delta-Pd2Al3 (P-3m1), Lu substituting for Pd, 1 in 12 by r2SCAN+SOC -> substitution energy 3.42 eV
PtPdAgGa (P4mm) by DFT-r2SCAN -> density of states within about 0.4 eV of the Fermi level 0.250 states/eV per atom
W2NiP3 (C2/m), (100) surface, 6.1 Å film by DFT-HSE06 -> density of states within about 0.2 eV of the Fermi level 0.493 states/eV per atom
tetragonal Cd2HgZnS4 (P-4m2, tetragonal), neutral zinc antisite on the mercury site (Zn_Hg), pure-element reservoirs, 32-atom supercell by DFT-r2SCAN -> defect formation energy -1.51 eV